crystal  system  functional  remark  result
the fourth intermediate in the aqueous cleavage of the Si-N bond of Si(NH2)2F-NHSiH3 (a cluster model of silicon nitride) by HF with acetic acid  3 further explicit waters, etchant at 1 mol/L, its parts already together, associative path; at this point: adduct  B3LYP-D4/C-PCM  -  Si–N_LG distance (LG: leaving group) 1.836 angstrom; new-bond length d(Si–O) 1.741 angstrom; angle between the newly formed bond and the leaving-group bond 91 °
fifth intermediate in the aqueous cleavage of the Si-N bond of SiF3-NHSiH3 (a cluster model of silicon nitride) by water (helped by H3PO4)  3 further explicit waters, etchant at 1 mol/L, associative path; at this point: adduct  B3LYP-D4/C-PCM  -  Si–N_LG distance (LG: leaving group) 1.954 angstrom; new-bond length d(Si–O) 1.646 angstrom; angle between the newly formed bond and the leaving-group bond 89 °
intermediate in the aqueous cleavage of the Si-N bond of Si(OSiH3)2(OH)-NHSiH3 (a cluster model of silicon oxynitride) by HF2⁻  3 further explicit waters, etchant at 1 mol/L, associative path; at this point: adduct  B3LYP-D4/C-PCM  -  Si–N_LG distance (LG: leaving group) 1.993 angstrom; new-bond length d(Si–F) 1.714 angstrom; angle between the newly formed bond and the leaving-group bond 175 °
fourth transition state in the aqueous cleavage of the Si-N bond of Si(NH2)3-NHSiH3 (a cluster model of silicon nitride) by OH⁻ with N(CH3)4⁺  3 further explicit waters, etchant at 1 mol/L, its parts already together, associative path; at this point: H transfer  B3LYP-D4/C-PCM  -  Si–N_LG distance (LG: leaving group) 1.980 angstrom; unsigned wavenumber of the imaginary mode 156 cm-1
second intermediate in the aqueous cleavage of the Si-N bond of Si(NH2)2F-NHSiH3 (a cluster model of silicon nitride) by acid hydrolysis with H3O⁺  no further explicit waters, etchant at 1 mol/L, associative path; at this point: adduct  B3LYP-D4/C-PCM  -  Si–N_LG distance (LG: leaving group) 1.955 angstrom; new-bond length d(Si–O) 1.656 angstrom; angle between the newly formed bond and the leaving-group bond 87 °
second saddle point on the path by which water, aided by NH3, cleaves the Si–N bond of the silicon nitride model compound Si(OH)3-N(SiH3)2 in aqueous solution  3 further explicit waters, etchant at 1 mol/L, associative path; at this point: Si-N breaks and H transfer  B3LYP-D4/C-PCM  -  Si–N_LG distance (LG: leaving group) 1.973 angstrom; unsigned wavenumber of the imaginary mode 1165 cm-1
first transition state in the aqueous cleavage of the Si-N bond of SiF3-N(SiH3)2 (a cluster model of silicon nitride) by acid hydrolysis with H3O⁺  3 further explicit waters, etchant at 1 mol/L, associative path; at this point: Si-O forms  B3LYP-D4/C-PCM  -  Si–N_LG distance (LG: leaving group) 1.683 angstrom; unsigned wavenumber of the imaginary mode 125 cm-1; interatomic distance r(Si-O) for the developing bond 2.518 angstrom; angle between the forming bond and the leaving-group bond 81 °
second intermediate in the aqueous cleavage of the Si-N bond of Si(NH2)2F-NHSiH3 (a cluster model of silicon nitride) by F⁻  3 further explicit waters, etchant at 1 mol/L, associative path; at this point: adduct  B3LYP-D4/C-PCM  -  Si–N_LG distance (LG: leaving group) 1.740 angstrom; new-bond length d(Si–O) 1.664 angstrom; angle between the newly formed bond and the leaving-group bond 117 °
transition state of the first step of aqueous silicon–nitrogen bond cleavage by HF2⁻ in the silicon nitride model compound Si(NH2)2F–NHSiH3  2 further explicit waters, etchant at 1 mol/L, associative path; at this point: Si-F forms  B3LYP-D4/C-PCM  -  Si–N_LG distance (LG: leaving group) 1.717 angstrom; unsigned wavenumber of the imaginary mode 96 cm-1; interatomic distance r(Si-F) for the developing bond 2.490 angstrom; angle between the forming bond and the leaving-group bond 80 °
gaseous Si(NsBu2)⁺  singlet, cation of: (di-sec-butylamido)silicon  ωB97X-D3(BJ)  -  silicon–nitrogen distance 1.652 angstrom
the sixth transition state in the aqueous cleavage of the Si-N bond of Si(NH2)3-N(CH3)SiH3 (a cluster model of SiCN) by water (helped by H3PO4)  3 further explicit waters, etchant at 1 mol/L, associative path; at this point: Si-O breaks  B3LYP-D4/C-PCM  -  Si–N_LG distance (LG: leaving group) 1.720 angstrom; unsigned wavenumber of the imaginary mode 74 cm-1
the third intermediate in the aqueous cleavage of the Si-N bond of Si(NH2)3-NH2 (a cluster model of silicon nitride) by HO2⁻ (keeping its O-O bond)  3 further explicit waters, etchant at 1 mol/L, associative path; at this point: adduct  B3LYP-D4/C-PCM  -  Si–N_LG distance (LG: leaving group) 2.111 angstrom; new-bond length d(Si–O) 1.748 angstrom; angle between the newly formed bond and the leaving-group bond 175 °
the gas-phase reaction SiCl(CH3)3 + cyclo[NHSiH2NHSiH2] → Si(CH3)3(NHSiH2NHSiH2Cl)  second reactant: a molecular model of a silazane ring of two Si; surface modeled: silicon nitride  ωB97X-D3(BJ)  a structure keeps a stray imaginary mode  Si–N interatomic distance for the bond undergoing reaction in the second reactant 1.73 angstrom; second-reactant Mayer bond order for the Si–N bond that undergoes reaction 1.05; reaction-site Si charge in the second reactant from Hirshfeld population analysis 0.42 e
gas-phase protolysis Si(CH3)3(N(CH3)2) + N2H4 → Si(CH3)2(N(CH3)2)(NHNH2) + CH4  -  ωB97X-D3(BJ)  -  new Si–N bond length in the first product 1.73 angstrom; BO_Mayer(Si–N) of the new bond in product 1 1.24; first product's Hirshfeld charge on silicon 0.43 e; newly formed H–C bond distance in product 2 1.10 angstrom; Mayer bond order between the newly bonded H and C atoms in the second product 1.00
first intermediate in the aqueous cleavage of the Si-N bond of Si(NH2)2(OH)-NHSiH3 (a cluster model of silicon nitride) by acid hydrolysis with H3O⁺  3 further explicit waters, etchant at 1 mol/L, associative path; at this point: adduct  B3LYP-D4/C-PCM  -  Si–N_LG distance (LG: leaving group) 1.727 angstrom
gas-phase reaction HfCp2Cl2 + cyclo[NHSiH2NHSiH2] → Hf(NHSiH2NHSiH2(cyclo[CHCHCHCHCH]))CpCl2  second reactant: a molecular model of a silazane ring of two Si; surface modeled: silicon nitride  ωB97X-D3(BJ)  a structure keeps a stray imaginary mode  Si–N interatomic distance for the bond undergoing reaction in the second reactant 1.73 angstrom; second-reactant Mayer bond order for the Si–N bond that undergoes reaction 1.05; reaction-site Si charge in the second reactant from Hirshfeld population analysis 0.42 e
third intermediate in the aqueous cleavage of the Si-N bond of Si(NH2)2(OH)-NHSiH3 (a cluster model of silicon nitride) by H2F3⁻  3 further explicit waters, etchant at 1 mol/L, associative path; at this point: adduct  B3LYP-D4/C-PCM  -  Si–N_LG distance (LG: leaving group) 1.786 angstrom
first transition state in the aqueous cleavage of the Si-N bond of Si(NHSiH3)2F-NHSiH3 (a cluster model of silicon nitride) by two HF  3 further explicit waters, etchant at 1 mol/L, its parts already together, associative path; at this point: Si-F forms  B3LYP-D4/C-PCM  -  Si–N_LG distance (LG: leaving group) 1.683 angstrom; unsigned wavenumber of the imaginary mode 60 cm-1; interatomic distance r(Si-F) for the developing bond 2.741 angstrom; angle between the forming bond and the leaving-group bond 74 °
transition state in the aqueous cleavage of the Si-N bond of SiH(OH)2-NHSiH3 (a cluster model of silicon nitride) by water  3 further explicit waters, in pure water, direct path with no adduct; at this point: Si-O forms, Si-N breaks and 3 H transfers  B3LYP-D4/C-PCM  -  Si–N_LG distance (LG: leaving group) 2.646 angstrom; unsigned wavenumber of the imaginary mode 87 cm-1; interatomic distance r(Si-O) for the developing bond 1.820 angstrom; angle between the forming bond and the leaving-group bond 172 °
fourth intermediate in the aqueous cleavage of the Si-N bond of SiF3-N(SiH3)2 (a cluster model of silicon nitride) by water (helped by H2PO4⁻)  3 further explicit waters, etchant at 1 mol/L, associative path; at this point: adduct  B3LYP-D4/C-PCM  -  Si–N_LG distance (LG: leaving group) 2.013 angstrom; new-bond length d(Si–O) 1.633 angstrom; angle between the newly formed bond and the leaving-group bond 92 °
first transition state in the aqueous cleavage of the Si-N bond of Si(NH2)(OH)2-NH2 (a cluster model of silicon nitride) by HF with H3O⁺  3 further explicit waters, etchant at 1 mol/L, its parts already together, associative path; at this point: Si-O forms  B3LYP-D4/C-PCM  -  Si–N_LG distance (LG: leaving group) 1.846 angstrom; unsigned wavenumber of the imaginary mode 70 cm-1; interatomic distance r(Si-O) for the developing bond 2.718 angstrom; angle between the forming bond and the leaving-group bond 168 °
fifth transition state in the aqueous cleavage of the Si-N bond of Si(NH2)3-N(SiH3)2 (a cluster model of silicon nitride) by water (helped by H3PO4)  3 further explicit waters, etchant at 1 mol/L, associative path; at this point: H transfer  B3LYP-D4/C-PCM  -  Si–N_LG distance (LG: leaving group) 1.915 angstrom; unsigned wavenumber of the imaginary mode 1046 cm-1
second intermediate in the aqueous cleavage of the Si-N bond of Si(NH2)3-NHSiH3 (a cluster model of silicon nitride) by water (helped by NH4⁺)  3 further explicit waters, etchant at 1 mol/L, associative path; at this point: adduct  B3LYP-D4/C-PCM  -  Si–N_LG distance (LG: leaving group) 1.736 angstrom; new-bond length d(Si–O) 1.659 angstrom; angle between the newly formed bond and the leaving-group bond 119 °
gaseous Si(NH2)(OMe)2⁻  singlet, anion of: amidodimethoxosilicon  ωB97X-D3(BJ)  -  silicon–nitrogen distance 1.807 angstrom; shortest Si–O bond length (central atom to ligand) 1.738 angstrom; maximum Si–O distance (central atom to ligand) 1.763 angstrom; minimum N-Si-O angle 94 °; maximum N-Si-O angle 102 °; bond angle ∠(O–Si–O) 98 °